{"compound": "LiHfO(PO₄)", "space_group": "C2/c", "method": "DFT (r2SCAN)", "electron DOS effective mass [m_0]": 1.7, "conduction band effective density of states N_c at 300 K [cm^-3]": 5.6e+19, "energy separation between the two lowest conduction bands [eV]": 0.24, "hole mass [m_0]": 0.83, "density-of-states mass m_d* for holes [m_0]": 8.8, "effective density of states in the valence band at 300 K [cm^-3]": 6.6e+20}
{"compound": "Na₂InSbSe₄", "space_group": "P2/m", "method": "r2SCAN+rVV10", "electron DOS effective mass [m_0]": 0.42, "conduction band effective density of states N_c at 300 K [cm^-3]": 6.9e+18, "energy separation between the two lowest conduction bands [eV]": 0.91, "hole mass [m_0]": 0.69, "density-of-states mass m_d* for holes [m_0]": 1.6, "effective density of states in the valence band at 300 K [cm^-3]": 5.1e+19}
{"compound": "Sr₆ZnOs₂O₁₂", "space_group": "C2/m", "method": "DFT (r2SCAN)", "electron DOS effective mass [m_0]": 12, "conduction band effective density of states N_c at 300 K [cm^-3]": 1.1e+21, "E(next same-spin CB) − E(lowest CB) [eV]": 0.01, "hole mass [m_0]": 2.4, "density-of-states mass m_d* for holes [m_0]": 8.1, "effective density of states in the valence band at 300 K [cm^-3]": 5.7e+20}
{"compound": "Cs₂RbUS₄", "space_group": "P2/m", "method": "r2SCAN+rVV10", "electron DOS effective mass [m_0]": 18, "conduction band effective density of states N_c at 300 K [cm^-3]": 2e+21, "E(next same-spin CB) − E(lowest CB) [eV]": 0.00, "density-of-states mass m_d* for holes [m_0]": 26, "effective density of states in the valence band at 300 K [cm^-3]": 3.3e+21, "E(VB) − E(VB−1) in the spin channel of the valence-band maximum [eV]": 0.14}